Computed values

Within one-shot HSE06 on r2SCAN+rVV10 orbitals and geometries, a free-standing (010) film of 2 cation layers cut from antipolar orthorhombic (Pbca) ZrO2 (indexed on a 10.1 × 5.3 × 5.1 Å cell, bare) (remark: not checked against measurements; the film left that phase as it relaxed, and what it became depends on the search; the k-mesh can miss a band edge) is found to have a mean ionization potential (IP) of the top and bottom surfaces of 8.95 eV, a mean of the top- and bottom-surface EAs of 3.60 eV and a calculated energy gap (counting any surface states) of 5.34 eV.
Within r2SCAN+rVV10, a substrate-free ultrathin film of anatase-type TiO2 (parent space group I41/amd, (112) orientation, 6 cation layers) (adsorbate density 3 HF/29 Å² on each face) (remark: not checked against measurements; some molecules are loosely bound and turn easily; sensitive to the arrangement of H; the k-mesh can miss a band edge) is found to have a mean ionization potential (IP) of the top and bottom surfaces of 8.12 eV, a mean of the top- and bottom-surface EAs of 5.30 eV and a calculated energy gap (counting any surface states) of 2.81 eV.
Within r2SCAN+rVV10, a freestanding (100)-oriented Hf0.5Zr0.5O2 thin film 6 cation layers thick, cut from the ferroelectric orthorhombic Pca2_1 phase ([001] polar axis, Hf and Zr on alternating atomic planes, HCl adsorbed on both surfaces at 2 per 26 Å² each) (remark: the same calculation in HSE06 missed its lab check; sensitive to the arrangement of H; the k-mesh can miss a band edge) is found to have a bulk-referenced ionization potential of the positively polarized surface of 8.69 eV and an IE from the bulk valence band edge (P⁻ face) of 8.93 eV.
a freestanding (111)-oriented HfO2 thin film 4 cation layers thick, cut from the ferroelectric orthorhombic Pca2_1 phase (P along c, 1 F⁻ adsorbed on the P+ surface and 1 F substituting for O on the P− surface per 45 Å²) was studied in r2SCAN+rVV10 (remark: the same calculation in HSE06 missed its lab check; the k-mesh can miss a band edge), where its bulk-referenced ionization potential of the positively polarized surface equals 7.92 eV and its IE from the bulk valence band edge (P⁻ face) equals 7.34 eV.